Calculated properties

* CuCeOTe [P4/nmm]: SevenNet-l3i5 (machine-learned potential) cell volume per atom 19.4 Å³ per atom